Computed values

formula	functional	remark	thermochemical threshold energy at 0 K [eV]
gas-phase ion-pair formation e⁻ + MnCp(CO)(PF3) → Mn(CO)(PF3)⁺ + Cp⁻ + e⁻	ωB97M-V//ωB97X-D3(BJ)	not checked against measurements; a ground state's spin is unsure	8.26